Calculated properties

Q: What does r²SCAN+rVV10 give for TaO2(100) [P42/mnm] grown on BN(0001) [P63/mmc]?
A: The minimum distance across the interface d_min is 3.01 angstrom and the interfacial dipole is 0.00 eV.

Q: What does r²SCAN+rVV10 give for Cmcm CaAg(010) on P-31m SrSb2O6(10-12)?
A: The minimum distance across the interface d_min is 2.15 angstrom and the interfacial dipole is -1.17 eV.